DFT results

Within optB88-vdW//rev-vdW-DF2, CH₃C(C)CH adsorbed on the W (110) facet (remark: the same calculation in rev-vdW-DF2 missed its lab check) is found to have a formation energy (against CH4(g) and H2(g)) of 2.39 eV. the nitrogen-on-oxygen substitutional defect in amorphous indium-gallium-zinc oxide (In:Ga:Zn molar ratio of 10:1:1) (at an O site originally bonded to In at 2.07 Å, In at 2.10 Å, In at 2.16 Å, Fermi level at the conduction band minimum, against ½N2 and ½O2) was studied in DD-PBE0 (remark: a learned potential made the glass; not checked against measurements, and a related check on crystals missed; one site in one model), where its formation energy (charge +1) equals 5.54 eV and its formation energy (charge -1) equals 4.60 eV. a single N-for-O substitution in amorphous-phase In₂O₃ (at an O site originally bonded to In at 2.07 Å, In at 2.08 Å, In at 2.14 Å, Fermi level at the conduction band minimum, against ½N2 and ½O2) was studied in HISS (remark: a learned potential made the glass; not checked against measurements, and a related check on crystals missed; one site in one model), where its formation energy (charge +1) equals 5.79 eV and its formation energy (charge -1) equals 4.43 eV. Within optB88-vdW//rev-vdW-DF2, the cyclo-CCHCHCHCHCH adsorption structure on Pt(111) (remark: the same calculation in rev-vdW-DF2 missed its lab check) is found to have a formation energy (against CH4(g) and H2(g)) of 5.84 eV. Within r2SCAN+rVV10//rev-vdW-DF2, SiH₂CH₃* on Si-terminated TiSi(210) (cell axes b < c < a) (remark: the same calculation in rev-vdW-DF2 missed its lab check) is found to have a formation energy (against CH4(g), SiH4(g) and H2(g)) of -0.87 eV. one added water molecule (whole or as two hydroxyls) in amorphous InGaZnO4 (cooled at 3 K/ps) (at a site beside a void where it rests at charge 0 as two hydroxyls, with O bonded to In at 2.20 Å, In at 2.29 Å, In at 2.44 Å, and O bonded to Ga at 1.91 Å, Zn at 1.98 Å, Fermi level at the conduction band minimum, against water vapour) was studied in HSE06 (relaxed in HSE06) (remark: a learned potential made the glass; not checked against measurements, and a related check on crystals missed; without dispersion; one site in one model), where its formation energy (charge 0) equals -0.95 eV. Within RPBE//rev-vdW-DF2, SiH₂CH₃ adsorbed on C54-TiSi₂(111) with Si termination (remark: the same calculation in rev-vdW-DF2 missed its lab check) is found to have a formation energy (against CH4(g), SiH4(g) and H2(g)) of 0.34 eV. the Mo(acetylacetonate)2 adsorbate on the Mo(321) slab (acac: acetylacetonate) was studied in r2SCAN+rVV10//rev-vdW-DF2 (remark: the same calculation in rev-vdW-DF2 missed its lab check), where its formation energy (against Mo(s), CH4(g), H2O(g) and H2(g)) equals 5.90 eV. Cl interstitial in amorphous In-Ga-O (In:Ga = 1:2) (at a site where it rests at charge -1 as a chloride ion, with Cl bonded to In at 2.53 Å, In at 2.53 Å, In at 2.71 Å, Fermi level at the conduction band minimum, against ½Cl2) was studied in HSE06 (relaxed in HSE06) (remark: a learned potential made the glass; not checked against measurements; one site in one model; includes a lasting rearrangement of the glass), where its formation energy (charge -1) equals -0.45 eV. Within HSE, substitutional N on the O site in amorphous Ga-Zn-O (Ga:Zn = 5:1) (at an O site originally bonded to Ga at 1.82 Å, Ga at 1.84 Å, Ga at 1.95 Å, Fermi level at the conduction band minimum, against ½N2 and ½O2) (remark: a learned potential made the glass; not checked against measurements, and a related check on crystals missed; one site in one model; may include the glass's own relaxation) is found to have a formation energy (charge -1) of 3.37 eV. cyclo[C(C(C)(CH))CHCHCCHCH] adsorbed on Ru(10-11) was studied in RPBE//rev-vdW-DF2 (remark: the same calculation in rev-vdW-DF2 missed its lab check), where its formation energy (against CH4(g) and H2(g)) equals 11.46 eV. cyclo[C(CH2CH3)CH2CH2CH2CH2] adsorbed on Rh(211) was studied in optB88-vdW//rev-vdW-DF2 (remark: the same calculation in rev-vdW-DF2 missed its lab check), where its formation energy (against CH4(g) and H2(g)) equals 3.99 eV. oxygen interstitial defect in amorphous In-Ga-Zn oxide of metal composition In:Ga:Zn = 3:2:1 (at a site where it rests at charge 0 as a peroxide ion, with O bonded to Ga at 1.93 Å, In at 2.28 Å, and O bonded to In at 2.25 Å, Fermi level at the conduction band minimum, against ½O2) was studied in r²SCAN (remark: a learned potential made the glass; not checked against measurements, and a related check on crystals missed; one site in one model), where its formation energy (charge -2) equals -0.65 eV. F interstitial in amorphous In-Ga-O (In:Ga = 2:1) (at a site where it rests at charge -1 as a fluoride ion, with F bonded to Ga at 2.11 Å, In at 2.16 Å, In at 2.22 Å, Fermi level at the conduction band minimum, against ½F2) was studied in HISS (remark: a learned potential made the glass; not checked against measurements; one site in one model), where its formation energy (charge -1) equals -3.24 eV. Within optB88-vdW//rev-vdW-DF2, SiCl₂I on Si-terminated tetragonal WSi₂(112) (remark: the same calculation in rev-vdW-DF2 missed its lab check) is found to have a formation energy (against HCl(g), SiH4(g), HI(g) and H2(g)) of -3.70 eV. Within RPBE//rev-vdW-DF2, the AlCl₄ adsorbate on the Al/Sc-terminated Al₃Sc(111) facet (remark: the same calculation in rev-vdW-DF2 missed its lab check; some starts fell apart, so it may be short-lived) is found to have a formation energy (against Al(s), HCl(g) and H2(g)) of -4.67 eV.